crystal; case; method; remark; result
amorphous Si3N4 surface terminated with 4.3 NH2 and 4.3 NH per nm²; etch step (*N)3SiF + HF(g) + HF(g) → (*N)2SiF2 + *NH + HF(g) (HF breaking the Si-N back bond, with a second HF as the proton's relay), Si site with initial bond lengths Si-F 1.61 Å and Si-N 1.74, 1.74, 1.75 Å, breaking the 1.74 Å bond, 1.16 nm² cell; r2SCAN+rVV10; "one patch of a glass that a learned potential made; one site of one small amorphous model; the surface is metastable, as it has a lower form"; ZPE correction to ETS (referenced to the separated reactants) 0.18 eV
GeSe in the amorphous state; reaction Ge-Se + NH3 → Ge-NH2 + H-Se of one molecule with one Ge-Se bond, single typical site: bond length 2.4 Å, Ge under attack with 4 Se neighbors, departing Se with 2 Ge neighbors and a bond angle of 98°; r2SCAN+rVV10; "a learned potential made the glass; a higher saddle may lie on the way"; transition-state ΔZPE with respect to the free molecule and the bare glass -0.05 eV
(2×1)-reconstructed Si(100) carrying one Cl on every dimer atom; "etch step (*Ge)2(*SiCl)SiCl + Cl(g) → (*Ge)(*SiCl)SiCl2 + *Ge• (Cl• breaking the Si-Ge back bond, from the Si side; Ge in place of two of the site's Si neighbours), surface unit cell of 1.18 nm²"; r2SCAN+rVV10; "the saddle covers only part of the step; the saddle may be that of another motion; without the halogen atom's spin-orbit coupling"; ZPE(TS) − ZPE(separated reactants) 0.01 eV